DFT results

At the r2SCAN level, UAl (space group No. 51) shows a mean screening shift of the Al 2p3/2 core level of 0.12 eV.